Cs$_2$Au$_2$Hg (C2/c) | r²SCAN | effective electron mass in the b direction 0.57 m₀ | effective electron mass at 8° to the a* axis 0.72 m₀ | electron effective mass along a direction 8° from [001] 0.81 m₀